C54-TiSi2, Sn on the Ti site; GGA-PBEsol (remark: not checked against measurements); change in defect formation energy at -1.5% volumetric strain under hydrostatic deformation 145 meV; change in defect formation energy at +1.5% volumetric strain under hydrostatic deformation -145 meV; strain-induced change in formation energy, (001) biaxial strain of -2% 166 meV; strain-induced change in formation energy, (001) biaxial strain of +2% -271 meV; formation energy relative to the unstrained crystal at -1% strain under [100] uniaxial stress 15 meV; formation energy relative to the unstrained crystal at +1% strain under [100] uniaxial stress -26 meV